DFT results

Ge(100)-(2×1), with one H on each dimer atom, etch step (*Ge)2(*GeH)Ge(OCH3) + HF(g) → (*Ge)2GeF(OCH3) + *GeH2 (HF breaking the Ge-Ge dimer bond), 1.28 nm² cell / r2SCAN+rVV10 / change in the slab's outward dipole per simulation cell on going from the unreacted surface to the saddle point: -0.03 e Å / Hirshfeld charge of the reacting F in the TS: -0.16 e / Hirshfeld charge of the reacting H in the TS: 0.07 e / outward dipole moment of the cell with the products adsorbed, relative to the unreacted surface: 0.00 e Å
bare α-quartz SiO2(0001), closed by siloxane bridges, etch step (*O)SiF3 + H2O(g) → *OH + SiF3(OH)(g) (H2O breaking the last Si-O back bond; once the site has reacted with 3 HF), 1.44 nm² cell / r2SCAN+rVV10 / change in the slab's outward dipole per simulation cell on going from the unreacted surface to the saddle point: -0.03 e Å / dipole moment change Δμ_z per cell (z pointing out of the surface, after minus before the step, any volatile product removed): 0.16 e Å
hydrogen-terminated Si(111) surface, reaction GeH3SiH3(g) + H* → SiH3* + GeH4(g) (exchange with a surface group; the molecule's Si atom gives one of its own H atoms to the leaving group, and takes the surface's) at a surface Si atom, 1.15 nm² surface cell / r2SCAN+rVV10 / μ_z(TS) − μ_z(initial surface) per cell with z pointing out of the surface: 0.03 e Å / Hirshfeld partial charge of the reacting Ge at the TS: 0.30 e / change in slab dipole per cell along the outward normal from before to after the step, once any volatile product has left: 0.00 e Å
fluorinated anatase TiO2(101) carrying 5.2 on-top (terminal) and 5.2 bridging F per square nanometre, etch step *TiF + HF(g) → *TiF-F + H (on 1 O), where F is shared with Ti (HF splitting its H-F bond), at a site with one Ti that starts bonded to O at 1.86, O at 1.93, O at 1.93, O at 1.96, O at 2.00 and F at 1.98 Å, 1.16 nm² cell / r2SCAN+rVV10 (remark: the product has a lower form) / outward dipole moment of the cell with the products adsorbed, relative to the unreacted surface: 0.07 e Å
bare a-InGaZnO4, etch step NF3(g) → F (on 2 Zn) + NF2 (on 1 O) (NF3 breaking its N-F bond), 1.16 nm² supercell / r2SCAN+rVV10 (remark: one patch of a glass that a learned potential made) / outward dipole moment of the cell with the products adsorbed, relative to the unreacted surface: -0.07 e Å
Si0.5Ge0.5(100)-2×1 with one Cl saturating the dangling bond of each dimer atom, etch step (*Ge)2GeCl2 → the surface without it + GeCl2(g) (GeCl2 leaving; once the site has reacted with 1 HCl), at the Ge that starts bonded to Cl at 2.17, Cl at 2.18, Ge at 2.45 and Ge at 2.46 Å, whose 2.45 Å bond breaks, whose 2.46 Å bond breaks, 1.22 nm² cell / r2SCAN+rVV10 (remark: includes the strain of a crowded layer; one random arrangement of the alloy) / dipole moment change Δμ_z per cell (z pointing out of the surface, after minus before the step, any volatile product removed): 0.08 e Å
chlorinated α-Al2O3(0001) bearing 5.1 nm⁻² terminal Cl and 5.1 nm⁻² bridging OH, reaction O-H* + InMe3 → O-InMe2* + CH4 (first ligand exchange), 1.37 nm² surface cell / r2SCAN+rVV10 / change in slab dipole per cell along the outward normal from before to after the step, once any volatile product has left: 0.57 e Å
otherwise H-terminated diamond(110), reaction CH3* → CH2* + H* (decomposition of an adsorbed fragment; the group's H moves to a surface C atom that is bonded to its site) at two bonded surface atoms (C-CH3 and bare C), 1.07 nm² surface cell / r2SCAN+rVV10 / μ_z(TS) − μ_z(initial surface) per cell with z pointing out of the surface: -0.03 e Å / Δμ_z (outward), adsorbed-product state minus pre-step surface: 0.01 e Å
hydrogen-covered AlN(000-1), reaction AlCH3(g) → AlCH3* (adsorption of a growth species), H on three of every four top atoms, 1.00 nm² cell / r2SCAN+rVV10 (remark: includes a rearrangement of the surface) / change in the cell's outward dipole (with the molecule adsorbed, from the slab before adsorption): -0.79 e Å
clean (110) GaP, reaction Te (adatom) + P (top layer) → Te (top layer) + P (adatom) (incorporation of an adatom), 1.25 nm² surface cell / r2SCAN+rVV10 / change in the cell's outward dipole (with Te in the top layer, and the P atom that it displaced as an adatom nearby, from the slab with Te as an adatom): -0.05 e Å